LiMnFeF6 (P321): calculated and measured properties

Curie temperature
- calculated, r2SCAN+U: 162 K
- expt.: 112.7 K (β, ferrimagnet; ordering of 2d sublattice, 1a Fe unsplit to 4.2 K, Mössbauer spectroscopy)